crystal	space group	case	method	remark	result
1.52 µm of (GeSi)(Si), doped to 2e15 cm⁻³	-	-	band-to-band tunnelling in the simulated diode, from HSE06-matched PBE bands	an upper limit	log10 of the tunneling current at the breakdown voltage -20 A/cm²
LiTiO(PO4)	P-1	-	r2SCAN meta-GGA	-	energy of the self-trapped electron level below the conduction band edge 1.72 eV; self-trapping energy of the electron polaron 0.76 eV; Ti-centered electron polaron level depth 1.72 eV
SrThSc2Si2	P4/nmm, #129	-	DFT (PBEsol)	-	E_form -0.54 eV/atom
Be2Al3As3I4	C2221, #20	-	r2SCAN+rVV10	-	E_form -0.60 eV/atom
Pb3Sb4O13	R3m, #160	-	r2SCAN meta-GGA	-	magnetic moment per atom 0.00 μ_B/atom
Cu2IBr	P4/nmm, #129	-	HSE06+D3	-	volume per atom 22.8 Å³ per atom
Zr3Mo2Si3	P63/mcm	-	r2SCAN meta-GGA	-	E_form -0.74 eV/atom
Pb2CdF6	Immm, #71	ion: F, by: vacancy, directions: 1	a learned potential (on structures that it relaxed and DFT didn't)	-	activation energy for F vacancy hopping (machine-learned force field) 0.11 eV